crystal; case; theory; remark; result
hydroxylated monoclinic HfO2(-111), with 2.3 terminal OH and 2.3 bridging OH per nm²; "band of the bend of OH bonded to two Hf (the higher in wavenumber of 2 such; 3 modes per cell) at the reacting site before the step O-H* + TiCl4 → O-TiCl3* + HCl, 1.3 nm² cell"; r²SCAN+rVV10; not checked against measurements; IR intensity per cell with the field normal to the surface 3.8 km/mol
β-Si3N4(0001) with 6.0 NH2 and 6.0 NH per nm²; "band of the bend of CH bonded to two C and Hf (the 4th highest in wavenumber of 5 such; 5 modes per cell) at the reacting site after the step N-H* + Hf(MeCp)2Me(OMe) → N-Hf(MeCp)2(OMe)* + CH4, 1.5 nm² cell"; PBEsol; "not checked against measurements; the product may have lower forms"; IR intensity per cell with the field normal to the surface 18 km/mol
amorphous SiO2 with 4.1 OH/nm²; "band of the C-C stretch of CH3 bonded to C (mixed with the N-C stretch of CH2 bonded to C and N; rock of CH3 bonded to C; the lower in wavenumber of 2 such; one mode per cell) at the reacting site before the step O-H* + O-Hf(NEtMe)3* → (O)2Hf(NEtMe)2* + HNEtMe (earlier: Hf(NEtMe)4 binds at O-H and loses NEtMe as HNEtMe), cell covering 1.5 square nanometres"; rev-vdW-DF2; "not checked against measurements; one small patch, and a learned potential made the glass"; IR intensity per cell with the field normal to the surface 35 km/mol
silicon (001) (clean, 2x1 reconstruction); band of the Si-H stretch of SiH2 bonded to Cl and Ge (2 modes per cell) at the reacting site after the step SiH3Cl(g) → SiH2Cl* + H* (at the two atoms of one dimer (bare Si and bare Ge)), cell covering 2.4 square nanometres; rev-vdW-DF2; "not checked against measurements; the product may have lower forms"; IR intensity per cell with the field normal to the surface 28 km/mol
bare Ru(0001); "band of the antisymmetric deformation of CH3 bonded to N (mixed with the umbrella of CH3 bonded to N; the higher in wavenumber of 2 such; 2 modes per cell) at the reacting site before the step NMe2* → NMe* + CH3* (earlier: NMe2 is adsorbed alone), 1.0 nm² cell"; rev-vdW-DF2; not checked against measurements; IR intensity per cell with the field normal to the surface 3.1 km/mol
adsorbate-free Mo(110); "band of the rock of CH3 bonded to three Mo (mixed with the Mo-C stretch of CH3 bonded to three Mo; the lower in wavenumber of 2 such; one mode per cell) at the reacting site after the step InMe3 → InMe2* + Me*, cell covering 1.1 square nanometres"; rev-vdW-DF2; "not checked against measurements; the product may have lower forms"; IR intensity per cell with the field normal to the surface 0.2 km/mol
Si0.5Ge0.5(100) decorated with OH on each dimer's Si atom and H on its Ge atom, zigzag along the row; "band of the antisymmetric Hf-N stretch of N bonded to two C and Hf (mixed with the rock of CH3 bonded to N; symmetric N-C stretch of CH3 bonded to N; 2 modes per cell) at the reacting site after the step O-H* + Hf(NMe2)4 → O-Hf(NMe2)3* + HNMe2, cell covering 1.2 square nanometres"; PBEsol; "not checked against measurements; one random arrangement of the alloy; the product may have lower forms; rough, from few k-points"; IIR per cell (in-plane, x + y) 110 km/mol
adsorbate-free Co(0001); "band of the symmetric Co-N stretch of NH bonded to C and two Co (mixed with the motion of the slab's own bonds; one mode per cell) at the reacting site after the step aniline → NHPh* + H* (aniline dissociates at a bond to H), cell covering 0.8 square nanometres"; rev-vdW-DF2; "not checked against measurements; the product may have lower forms"; IR intensity per cell with the field normal to the surface 0.8 km/mol
amorphous InGaZnO4 with 6.9 OH/nm²; "band of the bend of OH bonded to Al and In (mixed with the bend of OH bonded to two Zn; the lower in wavenumber of 2 such; one mode per cell) at the reacting site before the step O-AlCl2* + H2O → O-AlCl(OH)* + HCl (earlier: AlCl3 monomer binds at O-H and loses Cl as HCl), cell covering 1.2 square nanometres"; r²SCAN+rVV10; "not checked against measurements; one small patch, and a learned potential made the glass"; IR intensity per cell with the field normal to the surface 100 km/mol
hydroxylated α-Al2O3(0001), with 15.3 bridging OH per nm²; band of the O-H stretch of hydrogen-bonded OH bonded to two Al (one mode per cell) at the reacting site after the step O-H* + SiH3(NSi2H6) → O-SiH3* + disilazane, 1.4 nm² cell; PBEsol; "not checked against measurements; the product may have lower forms; rough, from few k-points"; IIR per cell (in-plane, x + y) 140 km/mol
adsorbate-free Ir(111); "band of the symmetric Ir-C stretch of C bonded to three Ir and O (mixed with the skeletal bend at Ir bonded to C and 9 Ir; skeletal bend at Ir bonded to C, Co and 9 Ir; one mode per cell) at the reacting site after the step CoCp(CO)2 → Co(C5H5)(CO)* + CO*, cell covering 1.0 square nanometres"; rev-vdW-DF2; "not checked against measurements; the product may have lower forms"; IR intensity per cell with the field normal to the surface 0.1 km/mol